| Crystal | Case | Functional | Remark | Result |
|---|---|---|---|---|
| β-Si3N4(0001) with 6.0 NH2 and 6.0 NH per nm² | band of the Si-N stretch of NH2 bonded to Hf and Si (4 modes per cell) at the reacting site after the step N-HfCl3* + N2H4 → N-HfCl2(NHNH2)* + HCl (earlier: HfCl4 binds at N-H and loses Cl as HCl), 1.5 nm² cell | GGA-PBEsol | the product may have lower forms | average length of the stretching bonds 1.765 Å |
| the gas-phase abstraction MoH2(EtCp)2 + CH3 → MoH2(cyclo[C(CHCH3)CHCHCHCH])(EtCp) + CH4 | - | PW6B95-D3(BJ)//ωB97X-D3(BJ) | the same calculation in ωB97M-V missed its lab check on transition metals' reaction enthalpies | ΔH_r(T = 298 K) -76.5 kJ mol⁻¹ |
| bare θ-TaN(0001), Ta termination | ordered monolayer of the phosphonic acid C12H27O3P (R-PO(OH)2 → RPO3H* + ½ H2, R = dodecyl), packing density 4.48 molecules/nm², 1 per supercell | rev-vdW-DF2 | this kind of calculation missed its lab check; such tilts were far too large | polar angle of the tail axis measured from the substrate normal 39 ° |
| amorphous ternary oxide containing gallium and zinc in a mole ratio of 1 to 1 | O atom (bonded to 2 Ga and 1 Zn; 3.21 Å from the defect) at an O vacancy holding one H (charge +1; as H on metal; the missing O was bonded to 1 Ga and 2 Zn; nearest metals Zn at 1.6 Å, Zn at 1.9 Å, Ga at 2.8 Å, Ga at 3.2 Å and Ga at 3.4 Å) | HSE06 on r²SCAN geometries | such values missed their lab check; a learned potential made the glass; includes a lasting rearrangement of the glass | C_Q(¹⁷O) 5.09 MHz |
| amorphous ternary oxide containing gallium and zinc in a mole ratio of 1 to 2 | O atom (bonded to 1 Ga and 2 Zn; to 1 Ga and 3 Zn without the defect; 3.20 Å from the defect) at interstitial H (charge +1; as a hydroxyl; nearest metals Ga at 2.4 Å, Zn at 2.5 Å, Zn at 2.5 Å, Zn at 2.7 Å and Zn at 2.7 Å) | r²SCAN | not checked against measurements; a learned potential made the glass; includes a lasting rearrangement of the glass; without the cell's charged background, about 0.2 eV higher per unit of positive charge; with the core hole its sign may differ | O 1s XPS binding energy shift (initial-state approximation) referenced to the mean of all O sites in the defect-free film -0.50 eV; defect-induced initial-state shift in the O 1s binding energy of the same atom -0.38 eV |
| Pd at the Σ3 (112)[1-10] symmetric tilt grain boundary in fcc Rh | one solute atom per 0.71 nm² | r²SCAN | this method missed its lab check | ΔE_seg for the most stable segregation site, bulk Rh substitutional reference (negative = attractive) -0.19 eV |
| amorphous In-Ga-Zn oxide (In:Ga:Zn = 1:3:2) | O atom (neighbours Ga at 1.84 Å (which has 4 O), Ga at 1.90 Å (5 O), In at 2.11 Å (5 O); 2.9 Å from the defect) at an O vacancy (charge +2; the missing O was bonded to 2 Ga and 1 Zn; nearest metals Ga at 1.9 Å, Zn at 2.6 Å, Ga at 2.6 Å, Ga at 3.3 Å and Zn at 3.4 Å), 1 eV broadening, energy scale calibrated to ZnO's measured peak | r²SCAN with a full core hole | such values missed their lab check; a learned potential made the glass | O K-edge XANES peak energy (peak 5 of 5) 544.8 eV |
| amorphous GeSe network | reaction Ge-Se + NH3 → Ge-NH2 + H-Se of one molecule with one Ge-Se bond, at one 2.4 Å bond picked as typical, with the attacked Ge bonded to 2 Se and 2 Ge, and the leaving Se to 2 Ge at an angle of 96° to the bond, with the molecule beside it, before it reacts | r²SCAN+rVV10 | a learned potential made the glass; other bonds change too | net atomic charge on the attacked Ge (Bader) 0.42 e; Bader charge on the leaving Se atom -0.56 e; q_Bader(N of the molecule) -1.34 e; Bader charge on the transferred H atom 0.45 e |
| otherwise H-terminated Si(110) | band of the Si-H stretch of SiH bonded to three Si (2 modes per cell) at the reacting site before the step Br* + H* → HBr(g) (at two bonded surface atoms (Ge-Br and Ge-H)), 1.3 nm² surface cell | rev-vdW-DF2 | - | intensity-weighted band centre (harmonic) 2107 1/cm |
| saddle point for the gas-phase SnH2Cl2 + SiH4 → SnH3Cl + SiH3Cl ligand-exchange reaction | singlet-state reaction | ωB97X-D3(BJ) | - | magnitude of the imaginary wavenumber 291 1/cm; additional inter-reactant Sn–Si bond distance 3.09 Å; Mayer bond index of the additional Sn–Si bond joining the two reactants 0.21; sum of Hirshfeld atomic charges Σq over the fragment from reactant 1 -0.05 e |
| hydroxylated bixbyite In2O3(111) substrate with 3.4 × 10¹⁴ bridging OH groups/cm² | surface In atom (bonded to 5 O; 1.5 Å below the adsorbate-free surface's top heavy atom) beside the adsorbed product of the step O-Sn(NMe2)3* + H2O → O-Sn(NMe2)2(OH)* + HNMe2 (earlier: Sn(NMe2)4 binds at O-H and loses NMe2 as HNMe2), adsorbed at an areal density of 0.56/nm² | PBEsol ΔSCF on r²SCAN+rVV10 geometries | its lab check passed, but had no case like this; the product may have lower forms | E_B(In 3d5/2) − E_B(substrate In 3d5/2) 0.42 eV |
| alpha-quartz silicon(IV) oxide | Cd on the Si site, charge +1, spin 3/2, about C1 symmetry, nucleus: Si with 4 O at 1.60 to 1.67 Å, 1.67 Å from the atom with the most spin | r²SCAN on HSE06 geometries | a lower, rearranged state exists; the isotropic part lacks core polarization | isotropic part of the ²⁹Si hyperfine tensor 11.4 MHz; ²⁹Si anisotropic hyperfine parameter b (with A∥ = a + 2b) 0.44 MHz |